First-principles data

* non-polar Pbcn phase of HfO$_2$, clamped to the polar phase's (011) plane at +1% biaxial strain, in its own lowest orientation: HSE06 on r²SCAN+rVV10 geometries (remark: not checked against measurements) highest occupied electronic level measured from that of the polar Pca2_1 film, with energies lined up at the anions -0.32 eV, CBM relative to the polar Pca21 film's CBM, anion-aligned 0.11 eV